DFT results

r2SCAN+rVV10//rev-vdW-DF2 run on SiCl2F2 adsorbed on C49 TiSi2(021) with Si termination (a < c < b setting) (remark: the same calculation in rev-vdW-DF2 missed its lab check) finished: adsorption energy (negative values indicate binding) = -0.31 eV, ΔE_form (ref. HF(g), SiH4(g), HCl(g), H2(g)) = -4.73 eV
r2SCAN+rVV10 run on GaMe3 adsorbed on bare cubic TaN(100), distorted, molecularly adsorbed at 0.65 per nm² (remark: this method missed its lab check; the thin slab distorts; the surface is metastable, as it has a lower form) finished: E_ads (negative for stable adsorption) = -1.76 eV